Calculated properties

Compound; Space group; Case; Method; Remark; Result
α-TeO2; P41212; Sc substituting for Te, 1 in 16; WC; doubtful: the moment doesn't fit the electron count, so bands are partly filled on this k-mesh; "cell spin magnetic moment 0.779 μ_B; largest on-site spin moment 0.044 μ_B"
HgMnO3; R-3; neutral mercury vacancy defect (Vac_{Hg}), 40-atom cell; r2SCAN; -; "cell spin magnetic moment 1.998 μ_B; largest on-site spin moment 2.615 μ_B"
KC2N2I; C2/m; neutral nitrogen vacancy defect (Vac_{N}), 24-atom cell; r²SCAN+D3(BJ)-ATM; -; "cell spin magnetic moment 1 μ_B; largest on-site spin moment 0.606 μ_B"
potassium monoferrite; I-42d; lead dopant on an iron site (Pb_{Fe}), 1 in 8; LDA; -; "cell spin magnetic moment 4 μ_B; largest on-site spin moment 3.658 μ_B"
MgZn3S2Te2; P3m1; aluminum dopant on a magnesium site (Al_{Mg}) (next to 3 S and 1 Te), 1 in 6; SCAN+rVV10; doubtful; "cell spin magnetic moment 0.330 μ_B; largest on-site spin moment 0.038 μ_B"
sodium tetrabromogallate; Pnma; neutral bromine vacancy defect (Vac_{Br}) (site 2 of 3), 24-atom cell; r2SCAN; -; "cell spin magnetic moment 1 μ_B; largest on-site spin moment 0.276 μ_B"
cubic barium silicide; -; bismuth dopant on a silicon site (Bi_{Si}), 1 in 32; HSE06; -; "cell spin magnetic moment 1 μ_B; largest on-site spin moment 0.073 μ_B"
palmierite-type Ba3Nb2O8; -; selenium dopant on a niobium site (Se_{Nb}), 1 in 4; r2SCAN; doubtful; cell spin magnetic moment 1 μ_B
alpha-nickel(II) molybdate; C2/m; tantalum dopant on a nickel site (Ta_{Ni}) (site 1 of 2), 1 in 4; vdW-DF-cx; doubtful: the moment doesn't fit the electron count, so bands are partly filled on this k-mesh; "cell spin magnetic moment 4.489 μ_B; largest on-site spin moment 1.398 μ_B"
tetragonal silicon(IV) sulfide; -; gallium dopant on a silicon site (Ga_{Si}), 1 in 8; mBEEF; doubtful; cell spin magnetic moment 0.998 μ_B
juangodoyite Na2CuC2O6; -; lithium dopant on a sodium site (Li_{Na}), 1 in 8; r²SCAN+rVV10; -; "cell spin magnetic moment 4 μ_B; largest on-site spin moment 0.669 μ_B"
ilmenite CoMnO3; -; iron dopant on a manganese site (Fe_{Mn}), 1 in 8; r²SCAN+rVV10; -; "cell spin magnetic moment 1 μ_B; largest on-site spin moment 3.823 μ_B"
Sr3Al3Ge2SbO14; P321; Na substituting for Sr, 1 in 6; RS-DDH; -; "cell spin magnetic moment 1 μ_B; largest on-site spin moment 0.234 μ_B"
GeSi3; Pm; neutral silicon vacancy defect (Vac_{Si}) (site 11 of 12), 32-atom cell; LDA; doubtful; "cell spin magnetic moment 0.257 μ_B; largest on-site spin moment 0.021 μ_B"
CuV2F12; -; oxygen dopant on a fluorine site (O_{F}) (site 6 of 6) in a sheet, 2.08% O; r2SCAN; -; "cell spin magnetic moment 5 μ_B; largest on-site spin moment 1.152 μ_B"
BiTeO4; P1; Sb substituting for Te (3-fold site), 1 in 8; r²SCAN+D4; -; "cell spin magnetic moment 1 μ_B; largest on-site spin moment 0.143 μ_B"
BaTiO3; C2221; Cs substituting for Ba (site 1 of 2), 1 in 6; AM05; -; "cell spin magnetic moment 0.998 μ_B; largest on-site spin moment 0.548 μ_B"
SiGe; P6_3mc; manganese dopant on a silicon site (Mn_{Si}) (site 1 of 3), 1 in 18; r2SCAN; doubtful: the moment doesn't fit the electron count, so bands are partly filled on this k-mesh; "cell spin magnetic moment 3.445 μ_B; largest on-site spin moment 3.731 μ_B"
orthorhombic zinc silicon nitride; -; germanium dopant on a nitrogen site (Ge_{N}) (site 2 of 2), 1 in 16; PBEsol; -; "cell spin magnetic moment 1 μ_B; largest on-site spin moment 0.185 μ_B"
Zn3In2Ge3N8; Pm; neutral nitrogen vacancy defect (Vac_{N}) (site 2 of 8), 32-atom cell; vdW-DF2; doubtful; "cell spin magnetic moment 0.033 μ_B; largest on-site spin moment 0.004 μ_B"
zinc orthosilicate-V; Imma; nickel dopant on a silicon site (Ni_{Si}), 1 in 4; r2SCAN; doubtful; cell spin magnetic moment 4 μ_B
AgCu2BiF8; I-4; neutral Ag-on-Cu antisite (site 2 of 2), 24-atom cell; r2SCAN; doubtful; cell spin magnetic moment 2 μ_B
wurtzite cadmium(II) selenide; -; silicon dopant on a selenium site (Si_{Se}), 1 in 18; r2SCAN; -; cell spin magnetic moment 2 μ_B
Mg3CdTe4; P-4m2; bismuth dopant on a tellurium site (Bi_{Te}) (next to 2 Cd and 2 Mg), 1 in 16; r²SCAN+rVV10; doubtful; "cell spin magnetic moment 0.333 μ_B; largest on-site spin moment 0.110 μ_B"
CaCrF5; C2/c; lutetium dopant on a calcium site (Lu_{Ca}), 1 in 4; OFR2; -; "cell spin magnetic moment 13 μ_B; largest on-site spin moment 3.128 μ_B"
CaZnSi2N4; I-4; neutral calcium vacancy defect (Vac_{Ca}), 40-atom cell; LDA; -; "cell spin magnetic moment 1.999 μ_B; largest on-site spin moment 0.156 μ_B"
Cd4SSe3; Pm; neutral cadmium interstitial (Cd_{i}), 32-atom cell; BLYP; -; "cell spin magnetic moment 0.001 μ_B; largest on-site spin moment 0.000 μ_B"
V3SnO8; P1; antimony dopant on a vanadium site (Sb_{V}) (site 3 of 3), 1 in 9; r²SCAN+rVV10; -; "cell spin magnetic moment 9 μ_B; largest on-site spin moment 1.429 μ_B"
Ga3AlN3P; Pm; neutral nitrogen interstitial (N_{i}), 32-atom cell; r2SCAN; -; "cell spin magnetic moment 0.926 μ_B; largest on-site spin moment 0.152 μ_B"
MgMnF4; P2_1/c; bromine dopant on a fluorine site (Br_{F}) (next to 1 Mg and 2 Mn), 1 in 24; r2SCAN; -; "cell spin magnetic moment 0.000 μ_B; largest on-site spin moment 4.439 μ_B"
HfZrTiS6; -; chlorine dopant on a sulfur site (Cl_{S}) (next to 2 Hf and 1 Zr) in a sheet, 5.56% Cl; r2SCAN; -; "cell spin magnetic moment 1 μ_B; largest on-site spin moment 0.248 μ_B"
barium nickel trioxide; P6_3mc; scandium dopant on a barium site (Sc_{Ba}), 1 in 6; TASK; -; "cell spin magnetic moment 0.982 μ_B; largest on-site spin moment 0.294 μ_B"